1. ScAl$_{3}$ (#166): PBEsol elastic constant C33 193.6 GPa, elastic constant C44 74.65 GPa, Poisson's ratio (Hill average) 0.177, longitudinal speed of sound in a polycrystal 7.914 km/s, transverse speed of sound in a polycrystal 4.957 km/s, elastic Debye temperature 633.4 K; vs measured: ScAl3 (L1_2, Pm-3m): Poisson's ratio 0.22 (298 K)
2. NaCd$_{2}$GaO$_{4}$ (#121): PBEsol elastic constant C33 75.44 GPa, elastic constant C44 42.71 GPa, Poisson's ratio (Hill average) 0.382, longitudinal speed of sound in a polycrystal 4.501 km/s, transverse speed of sound in a polycrystal 1.965 km/s, elastic Debye temperature 270.3 K
3. ZnSc$_{2}$SnN$_{4}$ (#82): PBEsol elastic constant C33 177.5 GPa, elastic constant C44 73.86 GPa, Poisson's ratio (Hill average) 0.356, longitudinal speed of sound in a polycrystal 6.461 km/s, transverse speed of sound in a polycrystal 3.058 km/s, elastic Debye temperature 427.2 K
4. HfZrTiN3 (P3m1): PBEsol elastic constant C33 456.2 GPa, elastic constant C44 206.6 GPa, Drude plasma energy (mean over directions) 7.005 eV, Drude plasma energy (in the basal plane) 6.974 eV, Drude plasma energy (along c) 7.068 eV, resistivity times mean free path, ρλ (mean over directions) 8.179 10⁻¹⁶ Ω m²
5. Mg3N2 (P63/mmc): PBEsol elastic constant C33 213.4 GPa, elastic constant C44 84.47 GPa, Poisson's ratio (Hill average) 0.232, longitudinal speed of sound in a polycrystal 8.897 km/s, transverse speed of sound in a polycrystal 5.256 km/s, elastic Debye temperature 745.6 K
6. InB$_{3}$P$_{4}$ (#115): PBEsol elastic constant C33 257.3 GPa, elastic constant C44 91.89 GPa, Poisson's ratio (Hill average) 0.239, Vickers hardness (empirical estimate) 12.40 GPa, longitudinal speed of sound in a polycrystal 7.799 km/s, transverse speed of sound in a polycrystal 4.566 km/s
7. TaRuN (P4/nmm): PBEsol elastic constant C33 467.3 GPa, elastic constant C44 145.4 GPa, Drude plasma energy (mean over directions) 5.333 eV, Drude plasma energy (in the basal plane) 6.306 eV, Drude plasma energy (along c) 2.406 eV, resistivity times mean free path, ρλ (mean over directions) 8.787 10⁻¹⁶ Ω m²
8. Zr$_{2}$Au$_{4}$ZnAl (#164): PBEsol elastic constant C33 277.8 GPa, elastic constant C44 51.86 GPa, Poisson's ratio (Hill average) 0.336, longitudinal speed of sound in a polycrystal 4.295 km/s, transverse speed of sound in a polycrystal 2.135 km/s, elastic Debye temperature 272.0 K